DFT results

According to DFT (r2SCAN), Zn₂Au₆Mn [C2/c] has a mean Bader basin volume (Mn) of 11.2 Å³, a mean Bader basin volume (Au) of 19.4 Å³ and a mean Bader basin volume (Zn) of 11.5 Å³.
At the DFT (r2SCAN) level, Al₃RhSr [P4/nmm] shows a states at the Fermi level of 0.43 per eV per atom.
According to r2SCAN+rVV10, Lu₂GeBr₂ [R3̄m] has an electrons per atom (filled shells, Lu 5d) of 1.9, an electrons per atom (filled shells, Lu 4f) of 14, a band centre from the valence band top (filled shells, Lu 4f) of -5.19 eV, an electrons per atom (filled shells, Ge 4s) of 1.3, a band centre from the valence band top (filled shells, Ge 4s) of -8.18 eV and an electrons per atom (filled shells, Ge 4p) of 3.4.
At the DFT (r2SCAN) level, Ni5Zn6 [Immm] shows an interband ε2 (0.5 eV) of 72, an interband ε2 (0.75 eV) of 41, an interband ε2 (1 eV) of 33, an interband ε2 (1.25 eV) of 32, an interband ε2 (1.5 eV) of 20 and an interband ε2 (2 eV) of 12.
According to r2SCAN+rVV10, SrHTe [R3m] has a theoretical least direct gap with spin-orbit coupling of 2.96 eV.
At the r2SCAN+rVV10 level, Tl₂KAsBr₆ [R3̄] shows a distance to the next valence band of 0.14 eV.
At the hybrid DFT (HSE06) level, Ca₂Ra₂Sb₂O [I4/mmm] shows a theoretical least direct gap of 1.00 eV, a theoretical band gap with spin-orbit coupling of 0.71 eV and a theoretical least direct gap with spin-orbit coupling of 0.71 eV.
According to DFT (r2SCAN), RhWB [Cmcm] has a states at the Fermi level of 0.56 per eV per atom.